Formula  Symmetry  Method  Bulk resistivity at room temperature [uOhm cm]
Ca2RhAl3 intermetallic  R-3m  PBEsol  20.2
Pd3Pt intermetallic  I4/mmm  PBEsol  11.3
HfTaCd  P4/nmm  r2SCAN  39.0
Hf3CN  R3m  PBEsol  80.6